According to r2SCAN, from the optical spectrum, PrY3Zn2 (P4/mmm) has a free-carrier plasma frequency ω$_p$ of 2.80 eV.
At the r2SCAN+rVV10, from the optical spectrum level, Ta$_2$Se (P6$_3$/mmc) shows a free-carrier plasma frequency ω$_p$ of 4.71 eV.
According to r2SCAN, from the optical spectrum, Ta5B6 (Cmmm) has a free-carrier plasma frequency ω$_p$ of 5.29 eV.
At the r2SCAN, from the optical spectrum level, W$_2$Mn$_3$Si (P6$_3$/mmc) shows a free-carrier plasma frequency ω$_p$ of 1.97 eV.
At the r2SCAN, from the optical spectrum level, Zr3Be2B4 (P-62m) shows a free-carrier plasma frequency ω$_p$ of 4.94 eV.
According to r2SCAN+rVV10, from the optical spectrum, La$_3$Ga$_3$Al (Imm2) has a free-carrier plasma frequency ω$_p$ of 2.11 eV.
According to r2SCAN, from the optical spectrum, NpBi$_3$ (Pm$\bar{3}$m) has a free-carrier plasma frequency ω$_p$ of 5.61 eV.
According to r2SCAN, from the optical spectrum, Y3Pd6Zn2 (Im-3m) has a free-carrier plasma frequency ω$_p$ of 2.71 eV.
At the r2SCAN, from the optical spectrum level, K$_2$SnBi (Pbcm) (wavelength: 633, thickness: 10) shows a free-carrier plasma frequency ω$_p$ of 2.19 eV.
At the r2SCAN, from the optical spectrum level, Y$_2$CoAl$_8$ (P4/mmm) (wavelength: 633, thickness: 10) shows a free-carrier plasma frequency ω$_p$ of 4.52 eV.
At the r2SCAN, from the optical spectrum level, LuPt2Si2 (I4/mmm) shows a free-carrier plasma frequency ω$_p$ of 5.18 eV.
According to r2SCAN, from the optical spectrum, Pt$_5$B$_2$ (C2/c) has a free-carrier plasma frequency ω$_p$ of 3.65 eV.
According to r2SCAN, from the optical spectrum, Zr$_5$S$_2$ (C2/c) has a free-carrier plasma frequency ω$_p$ of 2.23 eV.
According to r2SCAN+rVV10, from the optical spectrum, NiCu$_6$Zn$_{12}$ (R$\bar{3}$) has a free-carrier plasma frequency ω$_p$ of 5.77 eV.
At the r2SCAN, from the optical spectrum level, Ti$_3$Si (P4$_2$/n) shows a free-carrier plasma frequency ω$_p$ of 0.98 eV.
According to r2SCAN+rVV10, from the optical spectrum, ScRh$_6$P$_4$ (P$\bar{6}$) has a free-carrier plasma frequency ω$_p$ of 2.08 eV.